Q: What does r²SCAN give for arsenic on the zinc site in zinc-blende ZnS in F-43m, no. 216?
A: The distance from the As atom to its nearest neighbour, S (charge +3) is 2.22 Å, the displacement of the As atom from the lattice site (charge +3) is 0.01 Å, the distance from the As atom to its nearest neighbour, S (charge -1) is 2.45 Å and the displacement of the As atom from the lattice site (charge -1) is 0.87 Å.